First-principles data

* W in #229, ordered Ir-for-W substitution (1 per 16 W sites), neutral W15Ir cell of symmetry Pm-3m, in tension along [100], other stresses relaxed: DFT (PBEsol) true tensile stress σ at ε = 12.5% 22.9 GPa, true tensile stress σ at ε = 13.8% 22.4 GPa, true tensile stress σ at ε = 15% 21.1 GPa
* free pair of neutral lutetium and tantalum atoms, lowest electronic state found, positive if the Ta end is positive: scalar-relativistic r²SCAN net electric dipole at a pair distance of 1.5 Å -0.67 D, net electric dipole at a pair distance of 1.6 Å -1.05 D, net electric dipole at a pair distance of 1.8 Å -1.84 D, net electric dipole at a pair distance of 2 Å -1.47 D, net electric dipole at a pair distance of 2.2 Å -0.58 D
* Al3Ru2 in #139, B_i, most stable site, B next to 2 Al and 4 Ru, B taken from B2H6 with release of H2: PBEsol on rescaled r²SCAN geometries (remark: not checked against measurements) E_sol (no ZPE) 0.97 eV, energy of solution corrected for zero-point vibrations using r2SCAN frequencies 0.66 eV
* (111) face of TiN with a full O adlayer, one-third H-capped, occupying the positions of the missing next N layer, C atom (in C2H6Al; bonded to 3 H and Al; C-Al 1.99 Å) of the adsorbed product of the step O-H* + AlMe3 → O-AlMe2* + CH4, coverage 1.08 per nm²: RPBE ΔSCF on r²SCAN+rVV10 geometries (remark: not checked against measurements; an idealized termination; the product may have lower forms; the hole is probably overscreened in this small cell) ΔBE(C 1s) vs. C bonded to 3 H and Al in AlMe3(g) (adsorbate-free surface work function added) -1.98 eV
* one Au adatom on the Ru(0001) surface biaxially compressed by 1.5%: DFT (PBEsol) (remark: the same calculation in r2SCAN+rVV10 missed its lab check on metal adatoms) adsorption energy referenced to the isolated gas-phase atom (negative if bound) -3.629 eV
* bare Al(111), C atom (bonded to H and 2 O, and to Al of the surface) of intact adsorbed HCOOH, coverage 0.91 per nm²: r²SCAN on r²SCAN+rVV10 geometries ground-state q_Bader(C) 0.35 e, atoms-in-molecules (AIM) charge on C with the core vacancy present and its charge counted -0.28 e, Bader electron gain ΔN of the adsorbate in response to core ionization (overestimates the transferred charge) 0.50
* the reaction 4 Pt(s) + Si2H6(g) → 2 Pt2Si(s) + 3 H2(g): r²SCAN+rVV10//rev-vdW-DF2 (remark: not checked against measurements) ΔEel for the reaction -4.98 eV, free energy change of the reaction at 200 °C, 1 bar of each gas -5.95 eV, free energy change of the reaction at 300 °C, 1 bar of each gas -6.12 eV, free energy change of the reaction at 400 °C, 1 bar of each gas -6.30 eV
* hydroxylated wurtzite ZnO(10-10) slab with surface densities of 3.0 terminal OH, 3.0 bridging OH and 3.0 H2O per nm², Ga atom (in C2H6Ga; bonded to 2 C, and to 2 O of the surface) of the adsorbed product of the step O-H* + GaMe3 → O-GaMe2* + CH4, coverage 0.75 per nm²: PBEsol ΔSCF on r²SCAN+rVV10 geometries (remark: its lab check passed, but had no case like this; its calibration, in a metal, may not carry over; the product may have lower forms) BE(Ga 2p3/2) relative to E_vac of the surface prior to adsorption (single-line experimental calibration) 1121.56 eV